Calculated properties

AlRh2Si2 (space group C2/m, monoclinic) by r2SCAN+rVV10 -> calculated bandgap 0.00 eV
MnO (space group Cmc21, orthorhombic), biaxial ε_∥ = -3%, (001) plane by HSE -> calculated bandgap 1.93 eV; vs experiment: unstrained MnO (Fm-3m): band gap 3.7 eV
Mg2CdZn3Te6 (space group P3m1) by GGA-PBEsol -> calculated bandgap 1.15 eV
VNbZr2N4 (space group P3m1, trigonal) by vdW-DF -> calculated bandgap 0.00 eV